Computed values

When H_i in a-Sn-Zn-O (Sn:Zn = 1:2) (charge +1, as a hydroxyl whose O is bonded to Zn at 2.03 Å, Zn at 2.08 Å, Sn at 2.26 Å, with the next O 1.83 Å from H) is calculated with r2SCAN meta-GGA (remark: a learned potential made the glass; this method's wavenumbers just missed their lab check), the O-H stretching mode frequency (harmonic) is 3327 1/cm, the d_O-H is 0.987 angstrom and the QB(H) is 0.61 e.
When H_i in a-In-Sb-O (In:Sb = 5:1) (charge -1, as a hydroxyl whose O is bonded to In at 2.09 Å, In at 2.09 Å, In at 2.53 Å, with the next O 1.43 Å from H) is calculated with r2SCAN meta-GGA (remark: a learned potential made the glass; this method's wavenumbers just missed their lab check), the O-H stretching mode frequency (harmonic) is 2368 1/cm, the d_O-H is 1.034 angstrom and the QB(H) is 0.62 e.
When interstitial H in amorphous In-Ti oxide (In:Ti = 5:1) (charge +1, as a hydroxyl whose O is bonded to In at 2.15 Å, In at 2.21 Å, In at 2.32 Å, with the next O 1.5 Å from H) is calculated with r2SCAN meta-GGA (remark: a learned potential made the glass; this method's wavenumbers just missed their lab check), the O-H stretching mode frequency (harmonic) is 2528 1/cm, the d_O-H is 1.025 angstrom and the QB(H) is 0.62 e.
We ran r2SCAN meta-GGA on interstitial H in amorphous In-Al-Zn oxide (In:Al:Zn = 3:1:2) (charge -1, as a hydroxyl whose O is bonded to Zn at 2.02 Å, Zn at 2.05 Å, In at 2.24 Å, with the next O 1.79 Å from H) (remark: a learned potential made the glass; this method's wavenumbers just missed their lab check) and found that its O-H stretching mode frequency (harmonic) is 3214 1/cm, its d_O-H is 0.992 angstrom and its QB(H) is 0.61 e.